Computed values

* tetragonal BaGaAlSe4 in P4/nbm, no. 125, (001) biaxial strain, ε = -1.5%: r²SCAN wavenumber of the lowest-lying optical phonon at the Brillouin zone centre (negative if imaginary) 33.92 cm^-1
* VNb3C2N2 in P3m1: SevenNet-0 (machine-learned potential) wavenumber of the lowest-lying optical phonon at the Brillouin zone centre (negative if imaginary) 65.48 cm^-1
* Ca2MgBiAs in Cmc21: PET-OMat-S (machine-learned potential) wavenumber of the lowest-lying optical phonon at the Brillouin zone centre (negative if imaginary) 55.86 cm^-1, lattice thermal conductivity at 300 K, averaged over x, y and z 1.098 W/m·K, Tr(κL)/3 at 300 K with zero isotopic mass variance 1.109 W/m·K
* tetragonal TaPt in P4/mmm, no. 123: PBEsol wavenumber of the lowest-lying optical phonon at the Brillouin zone centre (negative if imaginary) 118.9 cm^-1
* hexagonal tungsten silicide: PET-MAD-S 1.6 (machine-learned potential) wavenumber of the lowest-lying optical phonon at the Brillouin zone centre (negative if imaginary) 152.6 cm^-1
* orthorhombic In3AlP3As in Amm2, no. 38, (010) plane strained biaxially by +2.4%, remaining dimensions unchanged: r²SCAN wavenumber of the lowest-lying optical phonon at the Brillouin zone centre (negative if imaginary) 57.42 cm^-1
* trigonal InAlN2 in P3m1, no. 156: PBEsol wavenumber of the lowest-lying optical phonon at the Brillouin zone centre (negative if imaginary) 142.6 cm^-1, lattice thermal conductivity at 300 K, averaged over x, y and z 90.12 W/m·K, lattice thermal conductivity κ⊥ (normal to c) at 300 K 98.73 W/m·K, κL,c(300 K) 72.90 W/m·K, Tr(κL)/3 at 300 K with zero isotopic mass variance 91.06 W/m·K
* MgAg2SiSe4 in I-42m: PBEsol wavenumber of the lowest-lying optical phonon at the Brillouin zone centre (negative if imaginary) 33.81 cm^-1
* hexagonal TaRhNi in P63/mmc, no. 194: PBEsol wavenumber of the lowest-lying optical phonon at the Brillouin zone centre (negative if imaginary) 97.10 cm^-1, phonon resistivity ρph perpendicular to c at T = 300 K 22.60 μΩ cm, phonon contribution to the c-axis resistivity at 300 K 28.12 μΩ cm, electron-phonon interaction constant lambda 0.126, electron MFP at 300 K 14.07 nm
* MgZnRh2N2 in P4/mmm: HSE06 wavenumber of the lowest-lying optical phonon at the Brillouin zone centre (negative if imaginary) 44.54 cm^-1
* rhombohedral CaCu4P2 in R-3m, no. 166, (0001) plane strained biaxially by +1%, remaining dimensions unchanged: PBEsol wavenumber of the lowest-lying optical phonon at the Brillouin zone centre (negative if imaginary) 82.19 cm^-1
* monoclinic Na2AcYS4 in P2/m, no. 10, 3 GPa: r²SCAN wavenumber of the lowest-lying optical phonon at the Brillouin zone centre (negative if imaginary) 61.62 cm^-1